DFT results

Calculations on a V(Au)^{0} center (site 1 of 2) in ZrAu3 (Pmmn) (32-atom simulation cell) with HSE06 hybrid DFT yield an electronic DOS in a window of about ±0.4 eV centered on the Fermi energy of 0.388 states/eV per atom.

With SevenNet-l3i5 (machine-learned potential), we obtain for the (11-20) surface of Gd2CCl (R-3m) (7.3 Å film) an E_surf of 0.68 J m⁻².

Calculations on CuBiTe3 (Cmc21) with HSE06 hybrid DFT yield a volume of 32.4 Å3/atom.

With DFT (PBEsol), we obtain for NiAgF2(11-20) surface (R-3m) (4.4-Å-thick slab) a largest single-site spin moment (m_max) of 1.641 μ_B.

With HISS, we obtain for a V(Te)^{0} center in NbTeBr3 (P2/c) (40-atom simulation cell) a theoretical maximum gap around the Fermi energy of 1.868 eV and a theoretical energy separation between the highest filled and lowest empty states of 1.868 eV.

Calculations on Mg2Cd5HgS8 (Fmm2) with PBEsol+D3 (remark: doubtful: it includes the strain energy of another functional's geometry) yield a mixing energy relative to MgCd3S4 and MgHg3S4 in the P-4m2 structure of -0.286 meV/atom.

With HSEsol, we obtain for the (101) surface of BaSr2Sc2O6 (I4/mmm) (4.0 Å film) a theoretical direct band gap of 4.376 eV.

With r2SCAN+D3(BJ)-ATM, we obtain for Sb substituting for P (next to 1 Al, 2 Ga and 1 In) in InGa4Al3P8 (P-42m) (1 in 16) a theoretical maximum gap around the Fermi energy of 1.459 eV and a theoretical energy separation between the highest filled and lowest empty states of 1.459 eV.